DFT results

PBE predicts that Pb substituting for Al (site 2 of 2) in ScAlN2 (space group C2/m) (1 in 6) has a substitutional energy of 6.1 eV.